ordered Ga0.25Al0.75P (P-43m), Al-site Pb (Pb_{Al}), atomically ordered alloy / r²SCAN / net atomic charge of Pb from Bader analysis, defect charge state +1 0.75 e
ferroelectric LiTaO3 (R3c), Pb on Li's site / r²SCAN / net atomic charge of Pb from Bader analysis, defect charge state +3 2.18 e / net atomic charge of Pb from Bader analysis, defect charge state +1 1.41 e
tellurobismuthite (Bi2Te3), Bi-site Pb (Pb_{Bi}) / r2SCAN+rVV10 / net atomic charge of Pb from Bader analysis, defect charge state -1 0.67 e
cristobalite-like GeSe2 (I-42d), Ge-site Pb (Pb_{Ge}) / r2SCAN+rVV10 / net atomic charge of Pb from Bader analysis, defect charge state 0 0.95 e / net atomic charge of Pb from Bader analysis, defect charge state -2 0.84 e